Simulation summary

crystal; case; functional; remark; removal energy at the easiest site found, with any ligands taken from the surface [eV]
Nb(110) surface carrying 9.8 adsorbed sulfur atoms per nm², with no termination before adsorption; removal of one surface atom as Nb(g), 0.92 nm^2 surface supercell; rev-vdW-DF2//r2SCAN+rVV10; "not checked against measurements; a rebuilt layer, which a real surface needn't reach; an upper bound"; 7.76